We ran r2SCAN meta-GGA on MnCo<sub>5</sub>Al<sub>4</sub> (space group P4/mmm) and found that its nearest neighbours (Co–Al) is 2.44 Å and its nearest neighbours (Mn–Co) is 2.47 Å.
We ran r2SCAN meta-GGA on Sr<sub>2</sub>Ir<sub>4</sub>ZnGa<sub>3</sub> (space group P-4m2) and found that its nearest neighbours (Ir–Ga) is 2.50 Å, its nearest neighbours (Ir–Zn) is 2.52 Å and its nearest neighbours (Sr–Ga) is 3.28 Å.
When Tl2PmTbSe4 (space group P2/m) is calculated with r2SCAN+rVV10, the nearest neighbours (Tb–Se) is 2.88 Å, the nearest neighbours (Pm–Se) is 2.93 Å and the nearest neighbours (Tl–Se) is 3.27 Å.
When CaPdIn4 (space group Pmma) is calculated with r2SCAN meta-GGA, the nearest neighbours (Pd–In) is 2.65 Å and the nearest neighbours (Ca–Pd) is 3.06 Å.
We ran r2SCAN meta-GGA on Hf<sub>4</sub>GaSi (space group P4/mcc) and found that its nearest neighbours (Ga–Ga) is 2.60 Å, its nearest neighbours (Si–Si) is 2.60 Å and its nearest neighbours (Hf–Si) is 2.80 Å.
We ran r2SCAN meta-GGA on ZrNbSi (space group P4/nmm) and found that its nearest neighbours (Nb–Nb) is 2.70 Å, its nearest neighbours (Nb–Si) is 2.73 Å and its nearest neighbours (Zr–Si) is 2.81 Å.
When K2PbCl2F2 (space group I4/mmm) is calculated with r2SCAN+rVV10, the nearest neighbours (Pb–F) is 2.36 Å, the nearest neighbours (Pb–Cl) is 2.86 Å and the nearest neighbours (K–Cl) is 3.07 Å.
When RbAg<sub>3</sub>TeSe (space group C2/m) is calculated with r2SCAN+rVV10, the nearest neighbours (Ag–Se) is 2.59 Å, the nearest neighbours (Ag–Te) is 2.75 Å and the nearest neighbours (Rb–Se) is 3.49 Å.
We ran r2SCAN meta-GGA on Mo<sub>2</sub>CoB<sub>2</sub> (space group P4/mbm) and found that its nearest neighbours (B–B) is 1.82 Å, its nearest neighbours (Co–B) is 2.31 Å and its nearest neighbours (Mo–B) is 2.31 Å.
When C<sub>24</sub>H<sub>14</sub>N<sub>2</sub> (space group P2<sub>1</sub>) is calculated with r2SCAN+rVV10, the nearest neighbours (C–H) is 1.07 Å, the nearest neighbours (C–C) is 1.21 Å and the nearest neighbours (C–N) is 1.32 Å.
We ran r2SCAN meta-GGA on MgPt2Ga2 (space group Pmmn) and found that its nearest neighbours (Pt–Ga) is 2.55 Å and its nearest neighbours (Mg–Pt) is 2.65 Å.
When Zr<sub>2</sub>Pd<sub>9</sub>Ge (space group P4/mmm) is calculated with r2SCAN meta-GGA, the nearest neighbours (Pd–Ge) is 2.77 Å, the nearest neighbours (Pd–Pd) is 2.77 Å and the nearest neighbours (Zr–Pd) is 2.81 Å.
When BaHfSe<sub>3</sub> (space group C222<sub>1</sub>) is calculated with r2SCAN+rVV10, the nearest neighbours (Hf–Se) is 2.62 Å and the nearest neighbours (Ba–Se) is 3.57 Å.
When Ge<sub>3</sub>SCl<sub>4</sub> (space group Cc) is calculated with r2SCAN+rVV10, the nearest neighbours (Ge–Cl) is 2.29 Å and the nearest neighbours (Ge–S) is 2.40 Å.
We ran r2SCAN+U on K<sub>4</sub>InPu<sub>3</sub>O<sub>12</sub> (space group P-1) and found that its nearest neighbours (Pu–O) is 1.98 Å, its nearest neighbours (In–O) is 2.12 Å and its nearest neighbours (K–O) is 2.91 Å.
We ran r2SCAN+rVV10 on Sr<sub>4</sub>Bi<sub>2</sub>N (space group I4/mmm) and found that its nearest neighbours (Sr–N) is 2.55 Å and its nearest neighbours (Sr–Bi) is 3.42 Å.
We ran r2SCAN+rVV10 on C<sub>13</sub>H<sub>13</sub>ClN<sub>2</sub>O (space group P-1) and found that its nearest neighbours (H–O) is 0.98 Å, its nearest neighbours (H–N) is 1.02 Å, its nearest neighbours (C–H) is 1.08 Å, its nearest neighbours (C–N) is 1.32 Å, its nearest neighbours (C–C) is 1.37 Å and its nearest neighbours (H–Cl) is 2.15 Å.
We ran r2SCAN meta-GGA on AcCmV<sub>2</sub>O<sub>8</sub> (space group I-4m2) and found that its nearest neighbours (V–O) is 1.71 Å, its nearest neighbours (Cm–O) is 2.45 Å and its nearest neighbours (Ac–O) is 2.50 Å.
When monoclinic RbK5I6 (space group C2/m) is calculated with r2SCAN+rVV10, the nearest neighbours (K–I) is 3.46 Å and the nearest neighbours (Rb–I) is 3.59 Å.
We ran r2SCAN+U+rVV10 on Rb<sub>2</sub>NaVBr<sub>6</sub> (space group Fm-3m) and found that its nearest neighbours (V–Br) is 2.54 Å, its nearest neighbours (Na–Br) is 2.82 Å and its nearest neighbours (Rb–Br) is 3.79 Å.
When C10H18N2S2 (space group C2/c) is calculated with r2SCAN+rVV10, the nearest neighbours (C–H) is 1.09 Å, the nearest neighbours (C–N) is 1.33 Å and the nearest neighbours (C–S) is 1.67 Å.
When La<sub>3</sub>YIn<sub>12</sub> (space group P4/mmm) is calculated with r2SCAN meta-GGA, the nearest neighbours (In–In) is 3.27 Å, the nearest neighbours (Y–In) is 3.27 Å and the nearest neighbours (La–In) is 3.35 Å.
When CaPdZnGa<sub>2</sub> (space group I-4m2) is calculated with r2SCAN meta-GGA, the nearest neighbours (Pd–Ga) is 2.52 Å, the nearest neighbours (Zn–Ga) is 2.52 Å and the nearest neighbours (Ca–Ga) is 3.25 Å.
We ran r2SCAN meta-GGA on RhPt<sub>5</sub> (space group C2/m) and found that its nearest neighbours (Pt–Pt) is 2.75 Å and its nearest neighbours (Rh–Pt) is 2.75 Å.